{"formula": "O vacancy with added 2 H near the interface of SiO2 on Si0.75Ge0.25(110) strained to Si", "case": "0.3 Å deep in a-SiO2, measured from interface 1", "xc": "HSE06", "remark": "one site in one model", "total spin magnetization in charge state -2 [μB]": 0.00}
{"formula": "nitrogen substituting for oxygen near the interface of amorphous SiO2 on amorphous InGaZnO4", "case": "at a depth of 1.3 Å in amorphous SiO2 from interface 1, with 2 Si and 1 Zn nearest neighbors", "xc": "HSE06", "remark": "one site in one model", "total spin magnetization in charge state -1 [μB]": 0.00, "distance from the N atom to its nearest bonded neighbor, Si, in the -1 charge state [Å]": 1.658, "Q(N) from IAO analysis, charge state -1 [e]": -1.31}
{"formula": "interstitial oxygen near the interface between amorphous HfO2 and monolayer WS2", "case": "0.1 Å into the monolayer WS2 from interface 1, bonded to 1 S at charge 0, bonded to 1 H + 1 Hf at charge -2", "xc": "HSE06+D3(BJ)", "remark": "one site in one model", "total spin magnetization in charge state -1 [μB]": 1, "distance from the O atom to its nearest bonded neighbor, S, in the -1 charge state [Å]": 1.557, "Q(O) from IAO analysis, charge state -1 [e]": -0.89, "highest Hirshfeld atomic spin density, on W, q = -1 [μB]": 0.14}
{"formula": "O vacancy near the Al2O3/As-terminated In0.5Ga0.5As(001) interface", "case": "5.2 Å inside the amorphous Al2O3 layer from interface 1, the top As-terminated (001) In0.5Ga0.5As face, 3 Al neighbours bonded", "xc": "HSE06", "remark": "one site in one model", "total spin magnetization in charge state +2 [μB]": 0.00, "d_min(Al–Al) across the vacancy, q = +2 [Å]": 3.14}
{"formula": "As_Ga near the interface of pseudomorphic In0.5Ga0.5As on InP(001)", "case": "2.3 Å deep in In0.5Ga0.5As, measured from interface 1, 4-fold coordinated by As", "xc": "HSE06", "remark": "one site in one model", "total spin magnetization in charge state +1 [μB]": 1, "As–As bond length, the shortest bond of the As atom, in charge state +1 [Å]": 2.520, "Q(As) from IAO analysis, charge state +1 [e]": 0.26, "highest Hirshfeld atomic spin density, on As, q = +1 [μB]": 0.17}
{"formula": "substitutional tungsten (W_Ga) with additional hydrogen near the a-HfO2/a-InGaZnO4 heterointerface", "case": "1.4 Å deep in a-InGaZnO4, measured from interface 1", "xc": "HSE06", "remark": "one site in one model", "total spin magnetization in charge state +4 [μB]": 0.00}
{"formula": "V_O + F near the interface of m-HfO2(001) on amorphous SiO2", "case": "located in the monoclinic-phase HfO2, 2.5 Å off interface #1", "xc": "HSE06", "remark": "one site in one model", "total spin magnetization in charge state +1 [μB]": 0.00, "distance from the F atom to its nearest bonded neighbor, Hf, in the +1 charge state [Å]": 2.122, "Q(F) from IAO analysis, charge state +1 [e]": -0.47}
{"formula": "interstitial O near the interface of amorphous HfO2 on amorphous Al2O3", "case": "1.5 Å into the amorphous Al2O3 from interface 1, bonded to 2 O at charge +2, bonded to 2 Al + 1 Hf at charge -2", "xc": "HSE06", "remark": "one site in one model", "total spin magnetization in charge state -1 [μB]": 1, "distance from the O atom to its nearest bonded neighbor, Al, in the -1 charge state [Å]": 1.818, "Q(O) from IAO analysis, charge state -1 [e]": -0.72, "highest Hirshfeld atomic spin density, on O, q = -1 [μB]": 0.54}
{"formula": "scandium substituting for aluminum near the interface of amorphous Al2O3 on amorphous InGa3Zn2O8", "case": "d = 0.1 Å from interface 1 into a-InGa3Zn2O8, local coordination 5 × O", "xc": "HSE06", "remark": "one site in one model", "total spin magnetization in charge state 0 [μB]": 0.00, "distance from the Sc atom to its nearest bonded neighbor, O, in the 0 charge state [Å]": 1.945, "Q(Sc) from IAO analysis, charge state 0 [e]": 1.38}
{"formula": "V_O–2F complex near the Al2O3/Ge(001) interface", "case": "0.4 Å inside the amorphous Al2O3 layer from interface 1, the top (001) Ge face", "xc": "HSE06", "remark": "one site in one model", "total spin magnetization in charge state 0 [μB]": 0.00}
{"formula": "N_Si–H complex near the Si(001)/HfO2 interface", "case": "depth 8.2 Å in the Si, lower (001) face against HfO2, interface 2", "xc": "HSE06", "remark": "one site in one model", "total spin magnetization in charge state +1 [μB]": 1, "highest Hirshfeld atomic spin density, on Si, q = +1 [μB]": 0.44}
{"formula": "interstitial H near the interface of Hf0.5Zr0.5O2/SiO2 on Si(001)", "case": "2.1 Å into the amorphous SiO2 from interface 2, the first interface of SiO2 with Hf0.5Zr0.5O2, bonded to 1 O at charge +1, bonded to 1 Hf at charge -1", "xc": "HSE06", "remark": "one site in one model", "total spin magnetization in charge state +1 [μB]": 0.00, "distance from the H atom to its nearest bonded neighbor, O, in the +1 charge state [Å]": 0.981, "Q(H) from IAO analysis, charge state +1 [e]": 0.39}